amorphous Y₂Si₂O₇ with one added Li atom (charge state +1, averaged over cells) was studied in HSE06 on r2SCAN geometries (remark: not checked against measurements; a learned potential made the glass), where its migration barrier over 10 Å from the lowest-energy site equals 1.48 eV.
Within RPBE//rev-vdW-DF2, the elementary step CCCC_ad → 2 C2_ad on Al-terminated RuAl(100) (remark: not checked against measurements) is found to have a ΔE_rxn (species adsorbed separately) of 0.13 eV.
the tetragonal polymorph of ZrO₂ (P42/nmc) with 12.5% of its cation sites taken by La and 12.5% by Nb (zero pressure, one Zr₂₄La₄Nb₄O₆₄ SQS) was studied in r2SCAN+rVV10 (remark: not checked against measurements; the tetragonal cell is distorted, and is tetragonal only on average), where its mean electronic dielectric constant equals 5.12.
the 8-cation-layer unsupported (101) slab of polar Pmn2_1 HfO₂ (indexed to lattice parameters 3.4, 5.1 and 3.8 Å, clean slab, sides designated by its bulk-truncated polarization) was studied in r2SCAN+rVV10 (remark: not checked against measurements; the film left that phase as it relaxed, and what it became depends on the search; the k-mesh can miss a band edge), where its IP of the P+ surface equals 7.54 eV, its ionization potential of the negatively polarized surface equals 7.44 eV, its E_vac − E_CBM at the positive polar face equals 3.32 eV, its E_vac − E_CBM at the negative polar face equals 3.22 eV and its computed electronic band gap (counting any surface states) equals 4.2 eV.
Within r2SCAN+rVV10, bis(ethylcyclopentadienyl)ruthenium adsorbed on a full inhibitor layer of pyridine (bound by pyridine + H* → C5H6N*; 1.4 per nm²), less one molecule per cell, on amorphous TiO₂ film surface with an areal OH density of 4.1/nm² (supercell area of 1.46 nm²) (remark: not checked against measurements; one patch of a glass that a learned potential made) is found to have a non-dissociative adsorption energy (negative if bound) of -1.00 eV.
Within r2SCAN meta-GGA, a Ga atom (bonded to 4 O; 3.69 Å from the defect) at an O vacancy (charge +2; the missing O was bonded to 2 In, 1 Ga and 1 Zn; nearest metals Zn at 2.0 Å, Ga at 2.4 Å, In at 2.4 Å, In at 2.4 Å and Zn at 3.2 Å) in amorphous In-Ga-Zn oxide (In:Ga:Zn = 2:1:2) (remark: such values missed their lab check; a learned potential made the glass; includes a lasting rearrangement of the glass) is found to have a C_Q(⁷¹Ga) of 10.3 MHz and a quadrupolar asymmetry of 0.11.
amorphous Hf₄₁Si₁₁N₄₈ with one added Cu atom (geometry-optimized from the largest cavities, site average) was studied in r2SCAN meta-GGA (remark: a learned potential made the glass), where its Bader charge of Cu at its equilibrium site equals -0.31 e, its volume of the Bader basin of Cu at its resting site equals 16.8 Å³, its magnetic moment of Cu at rest (not at a saddle point) equals 0.0 Bohr magnetons and its nearest-neighbour distance from Cu at its equilibrium position equals 2.06 Å.
gaseous ZnO (name: zinc monoxide) was studied in ωB97M-V//ωB97X-D3(BJ) (remark: not checked against measurements; spin-contaminated; the neutral has a lower form), where its IP_ad equals 8.86 eV and its VEA equals 2.17 eV.
Within r2SCAN with HSE06 band edges, phosphorus substituting for oxygen in tetragonal Hf1 O4 Si1 (space group I4₁/amd) (under the most favourable growth conditions for the dopant, Δμ_P = 0 eV and Δμ_O = -4.3 eV relative to the elemental phases) (remark: not checked against measurements) is found to have an E_form at the VBM (q = +2) of -1.09 eV, an E_form at the VBM (q = +1) of 1.48 eV, an E_form at the VBM (q = 0) of 4.73 eV, an E_form at the VBM (q = -1) of 8.82 eV and a midgap formation energy of 4.73 eV.
the vapor-phase conversion of TaF₅ to Ta((CH₃)₃CNH)F₄ by protonolysis with (CH₃)₃CNH₂ (byproduct HF) was studied in ωB97X-D3(BJ), where its ΔS‡ (298 K, 1 bar, singlet path, vs. separated reactants) equals -160.0 J/(mol K) and its ZPVE term in the enthalpy barrier for the singlet channel with respect to infinitely separated reactants equals -2.6 kJ mol⁻¹.
the gas-phase dissociation Zr(NMe2)(OH)⁻ → Zr(OH)⁻ + NMe2 was studied in ωB97M-V//ωB97X-D3(BJ) (remark: not checked against measurements), where its dissociation energy (T = 0 K) equals 3.70 eV.
Within r2SCAN+rVV10, the (213̄0)-plane 180° domain wall of wz-AlN (IDB* inversion domain boundary, kinks every 2½ unit cells, wall step by motion of these kinks, biaxial strain of +4% normal to the c axis) is found to have a mean bond distance around Al atoms in the domain interior of 1.927 Å, an avg. Al bond length, DW region of 1.924 Å and an average bond distance around Al in the transition state of domain-wall migration of 1.931 Å.